Computed values

Crystal	Space group	Case	Functional	Remark	Formation energy [eV]
KAgCl3	C2/c	neutral Cl vacancy (2-fold site), 30-atom cell, from the pure elements	r²SCAN+D3(BJ)-ATM	doubtful: it includes the strain energy of another functional's geometry	1.28
RuRh3Al4	Pmmm	neutral Al vacancy (next to 6 Al, 6 Rh and 2 Ru), 32-atom cell, from the pure elements	DFT-r2SCAN	-	4.05
LiMnPO5	P-1	neutral Mn-site vacancy (site 2 of 2), 32-atom cell, chemical potentials of the pure elements	DFT-HSE06	doubtful	10.86
La8As5S3	R-3m	neutral As-site vacancy (site 2 of 3), 32-atom cell, chemical potentials of the pure elements	optB88-vdW	doubtful: it includes the strain energy of another functional's geometry	3.90
CdSe (cadmium(II) selenide)	R3m	neutral Cd-site vacancy (site 1 of 3), Cd-rich environment, 42 atoms per supercell	PBEsol+D3(BJ)	doubtful: it includes the strain energy of another functional's geometry	3.60
ZrVPt6	P4/mmm	neutral Pt-site vacancy (next to 8 Pt and 4 Zr), 32-atom cell, chemical potentials of the pure elements	PET-OMat-S (machine-learned potential)	-	1.85
MgPt5Ga	P4/mmm	neutral Mg vacancy, 28-atom cell, from the pure elements	DFT-r2SCAN	-	3.53
Mg2CdZn3S6	Cm	neutral Cd self-interstitial, 24-atom cell, chemical potentials of the pure elements	DFT-r2SCAN	-	3.35
Hf3Ti2VN6	P3m1	neutral Ti-site vacancy (site 2 of 2), 48-atom cell, chemical potentials of the pure elements	DFT-r2SCAN	doubtful: the cells may differ in a second way, such as a distortion that only some of them made, so their differences needn't come from the stated change	3.14
Pt9InSn2	P4/mmm	neutral Sn vacancy, 24-atom cell, from the pure elements	r²SCAN+D3(BJ)-ATM	-	2.98
In3AlP2Sb2	Amm2	neutral P-on-Sb antisite (next to 2 Al and 2 In), 32-atom cell, chemical potentials of the pure elements	PET-OMat-S (machine-learned potential)	-	-0.24
Ag2AuGaF6	C2/m	neutral F vacancy (2-fold site), 30-atom cell, from the pure elements	r²SCAN+D3(BJ)	-	4.10
In2Ga3P4As	Cm	neutral In-site vacancy (next to 4 P), 30-atom cell, chemical potentials of the pure elements	DFT-r2SCAN	-	4.36
NaAg2PS4	I-42m	neutral Ag-site vacancy, 32-atom cell, chemical potentials of the pure elements	SevenNet-l3i5 (machine-learned potential)	-	0.29
Pd4CuAl3	P4/mmm	neutral Pd-site vacancy (8-fold site), 32-atom cell, chemical potentials of the pure elements	PET-OMat-S (machine-learned potential)	-	1.63
Hf5C3Sn2	P-1	neutral C vacancy (site 1 of 2), 30-atom cell, from the pure elements	DFT-HSE06	doubtful: it includes the strain energy of another functional's geometry	3.43
InGa6P7	R3	neutral P-site vacancy (site 3 of 3), 28-atom cell, chemical potentials of the pure elements	PET-OMat-S (machine-learned potential)	-	2.66
CdZn3S2Te2	Pm	neutral Te-on-Cd antisite, 32-atom cell, from the pure elements	r²SCAN+D3(BJ)	-	2.62
GeSb2Te4 (GST-124)	-	neutral Ge-on-Te antisite (next to 3 Sb) in a sheet, 28-atom cell, chemical potentials of the pure elements	DFT-r2SCAN	-	1.45
Nb3WAl2C2	P3m1	neutral Al-site vacancy (next to 6 Al and 6 Nb), 32-atom cell, chemical potentials of the pure elements	TM	doubtful: it includes the strain energy of another functional's geometry	3.47
Sr3VSi2O8	P-3m1	neutral Sr-site vacancy (6-fold site), 42-atom cell, chemical potentials of the pure elements	DFT-HSE06	doubtful: it includes the strain energy of another functional's geometry	3.92
LaTa6Sn6	P6/mmm	neutral Sn vacancy (site 3 of 3), 26-atom cell, from the pure elements	DFT-PBEsol	-	3.70
NaAlPb2O6	R3	neutral Al-on-Pb antisite (site 2 of 2), 40-atom cell, chemical potentials of the pure elements	PBEsol+D3(BJ)	doubtful: it includes the strain energy of another functional's geometry	-2.52
MgB2F8	C2/m	neutral F-site vacancy (site 1 of 3), 33-atom cell, chemical potentials of the pure elements	r²SCAN+D4	-	6.83